When Ru5Ni (space group P-6m2) (at 10 GPa) is calculated with DFT (PBEsol), the average volume per atom is 12.6 Å^3/atom.